* pristine (111) facet of Al, ordered monolayer of the alcohol C8H18O (R-OH → RO* + ½ H2, R = octyl), 3.63 molecules per square nanometre, with 1 in the computational cell: r2SCAN+rVV10 on rev-vdW-DF2 geometries (remark: this kind of calculation missed its lab check; such changes were mostly too negative; a thicker slab binds a little more weakly) work function shift ΔΦ on coating -1.48 eV
* a C dangling bond (backed by three Si) with added H near the interface of SiO2 on the polar faces of 4H-SiC (model 4), 0.9 Å into the 4H-SiC from interface 2, the C face, (000-1), of 4H-SiC against SiO2: r²SCAN (remark: one site in one model; a lower structure may be missing; the same calculation in HSE06 missed its lab check) reaction energy ΔE for passivation with H2 molecules as the atom reservoir (ΔE < 0 if exothermic, E_F at midgap in 4H-SiC) -1.92 eV
* beta-Si3N4 (space group P63/m), Pb on Si's site, neutral, 1e20 defects/cm³: PBEsol (partly with r2SCAN force constants) + T-matrix and Boltzmann transport (remark: the same calculation in r2SCAN missed its lab check; this method makes the pure crystal's conductivity far too high) mean phonon-defect scattering rate at 2 THz (force-constant perturbation only) 1.3 ns⁻¹, mean phonon-defect scattering rate at 3 THz (force-constant perturbation only) 14 ns⁻¹, mean phonon-defect scattering rate at 4 THz (force-constant perturbation only) 31 ns⁻¹, mean phonon-defect scattering rate at 6 THz (force-constant perturbation only) 200 ns⁻¹, mean phonon-defect scattering rate at 8 THz (force-constant perturbation only) 160 ns⁻¹, mean phonon-defect scattering rate at 12 THz (force-constant perturbation only) 100 ns⁻¹
* bare AlN(10-10), surface Al atom (bonded to 3 N, and to O of the adsorbate; level with the adsorbate-free surface's top heavy atom; one of 5 alike) beside reacted W(CO)6 (split into C6O5W (on Al and N) and O (on Al)), coverage 1.08 per nm²: PBEsol ΔSCF on r2SCAN+rVV10 geometries (remark: its lab check passed, but had no case like this; its calibration, in a metal, may not carry over; other products may be lower) Al 2p3/2 binding energy (referenced to the vacuum level of the adsorbate-free surface, calibrated to one measured line) 78.07 eV